First-principles data

cubic Rb₄(N₃)₃I (Im3̄, No. 204) | r2SCAN+rVV10 | ω_max(Γ) without LO-TO splitting: 2104 cm^-1 | position of the strongest Raman peak between 120 and 400 cm⁻¹: 121 cm^-1 | differential Raman cross-section per unit volume of the most intense peak between 120 and 400 cm⁻¹: 945.0 10⁻⁹ per cm and steradian | differential Raman cross-section per unit volume summed over all non-LO lines between 120 and 400 cm⁻¹: 974.8 10⁻⁹ per cm and steradian | integrated intensity of the strongest Raman peak between 120 and 400 cm⁻¹ relative to the whole spectrum: 90 %
Pd3Hg2O2 (R-3m) | r2SCAN | heat of formation: -0.3 eV atom⁻¹
monoclinic Hg₂Sb₃Cl (C2/c, No. 15) | r2SCAN, of the electrons alone, at long wavelengths | optical anisotropy Δn: 0.507 | RI: 3.549
tetragonal Ac₂ZnO₄ (P4/nmm, No. 129) | r2SCAN (remark: or more) | largest principal effective mass of holes: 50 m_0
orthorhombic dilithium imide (Pmmn, No. 59) | r2SCAN+D3 | heat of formation: -0.6 eV atom⁻¹ [expt.: Li2NH (cubic): formation enthalpy = -221 kJ/mol (298 K)]
orthorhombic LaSbS₃ (Pna2₁, No. 33), temperature: 300 | Boltzmann equation in PET-MAD, on a structure that the potential relaxed and DFT didn't | isotropic average of the lattice thermal conductivity κ_l at 300 K from MLP-based BTE calculations: 1.25 W m-1 K-1 | largest eigenvalue of the κ_l tensor at 300 K (MLIP + BTE): 1.81 W m-1 K-1 | smallest eigenvalue of κ_lat (ML potential, phonon BTE, T = 300 K): 0.90 W m-1 K-1 | ratio of largest to smallest principal lattice thermal conductivity at 300 K from the phonon Boltzmann equation with a machine-learnt potential: 2.02 | average lattice thermal conductivity without isotope scattering at 300 K from the Boltzmann transport equation with a machine-learned interatomic potential: 1.25 W m-1 K-1 | mean relative phonon linewidth at 300 K (BTE, machine-learning potential): 3.0 %
trigonal AgCd₂NbF₆ (P3̄1m, No. 162) | r2SCAN+rVV10 | calculated density: 5.83 g cm⁻³ | energy relative to competing phases: 79 meV atom⁻¹ | cohesive energy E_c: 4.10 eV atom⁻¹ | DOS at the Fermi level: 0.09 per eV per atom
NaBeSb (P63/mmc) | HSE06 | low-frequency dielectric constant: 13
monoclinic Li₃Ge₄Cl₁₁ (C2, No. 5), gap: HSE06, wavelength: 589, thickness: 500 | an independent-particle absorption spectrum (r2SCAN+D4, shifted to HSE06's gap) | computed absorption onset offset E_onset − E_g: 0.07 eV | refractive index at 589 nm: 2.11 | birefringence at 589 nm: 0.370
tetragonal Mg₂Pt (P4/nmm, No. 129) | r2SCAN | hyperbolic bandwidth: 0.00 eV | chroma: 6 | lightness index L*: 88 | red–green coordinate a*: -2 | b* color value (+ yellow, − blue): 5 | lowest plasma energy ħω_p over all polarisations: 5.92 eV
ZrAgAl (F-43m) | PET-OMAD, quasi-harmonic to first order (on a structure that the potential relaxed and DFT didn't) | α_L (directional avg., 300 K, ML potential): 9.0 10⁻⁶/K | mean linear thermal expansion coefficient from 300 to 1000 K predicted by a machine-learning potential: 9.5 10⁻⁶/K | MLIP-predicted mode-averaged Gruneisen parameter at T = 300 K: 1.51 | lattice thermal expansion coefficient (1/a)(da/dT) at 300 K with an ML potential: 9.0 10⁻⁶/K | linear thermal expansion coefficient along the b axis at 300 K from a machine-learned potential: 9.0 10⁻⁶/K | axial thermal expansivity (1/c)(dc/dT) at 300 K from an ML potential: 9.0 10⁻⁶/K
NaCa3Cu2O6 (Cm), wavelength: 800, thickness: 10 | PBEsol | b* color value (+ yellow, − blue): 9 | chroma: 9 | flat-surface solar absorptance: 70 % | luminous transmittance in daylight (10 nm film): 81 % | hyperbolic bandwidth: 1.47 eV | reflectance difference between polarizations at 800 nm: 59 points
cubic silver monoiodide (F4̄3m, No. 216) | r2SCAN+D4, averaged at 300 K | mean hole effective mass m_h*: 0.83 m_0
monoclinic K₅Ti₃O₆F₅ (P2₁, No. 4) | DD-r2SCANH | computed band gap: 4.4 eV
hexagonal disodium peroxide (P6₃/mmc, No. 194) | r2SCAN | heat of formation: -1.2 eV atom⁻¹ [expt.: Na2O2 (hexagonal, P-62m): formation enthalpy = -513.2 kJ/mol (298 K)]
rhombohedral thallium(I) hexafluoroantimonate (R3̄, No. 148) | r2SCAN+rVV10 | ω_max(Γ) without LO-TO splitting: 631 cm^-1 | position of the strongest Raman peak between 120 and 400 cm⁻¹: 284 cm^-1 | differential Raman cross-section per unit volume of the most intense peak between 120 and 400 cm⁻¹: 26.3 10⁻⁹ per cm and steradian | differential Raman cross-section per unit volume summed over all non-LO lines between 120 and 400 cm⁻¹: 49.0 10⁻⁹ per cm and steradian | integrated intensity of the strongest Raman peak between 120 and 400 cm⁻¹ relative to the whole spectrum: 10 %